Calculated properties

According to r2SCAN meta-GGA, ordered Ta₁.₅Nb₀.₅Ni(010) surface (space group Cmmm) (nonmagnetic calculation) has a surface energy of 2.89 J/m2.
According to r2SCAN meta-GGA, the (100) surface of Ag3Sn5P6 (space group I-42m) has a surface energy of 0.71 J/m2.
At the r2SCAN meta-GGA level, the (110) surface of La2TaVO6 (space group P21/c) shows a surface energy of 1.17 J/m2.
According to r2SCAN meta-GGA, Ag₃TaTe₄(001) surface (space group I-42m) (remark: may be polar) has a surface energy of 0.64 J/m2.
According to r2SCAN meta-GGA, ThHfO₄(12-1) surface (space group C2/c) has a surface energy of 1.09 J/m2.
At the r²SCAN+rVV10 level, the (101) surface of ZnIn4Al2SiP8 (space group P2) (remark: may be polar) shows a surface energy of 1.00 J/m2.
According to r²SCAN+rVV10, Al₆As₄S₃(510) surface (space group Cmc2₁) has a surface energy of 0.76 J/m2.
According to r2SCAN meta-GGA, lanthanum copper oxyselenide(101) surface (space group P4/nmm) has a surface energy of 0.74 J/m2.